First-principles data

1. tetragonal CdZnSi<sub>2</sub>As<sub>4</sub> (space group I-4), carriers: holes: a thermal average over PBEsol's bands (fitted to HSE06's, with spin-orbit coupling) conductivity effective mass of holes from the HSE06 band structure 0.434 mₑ